formula  symmetry  theory  N(E) within ~0.2 eV of E_F [states/eV per atom]
Rh3VZr2  Immm  BEEF-vdW  1.002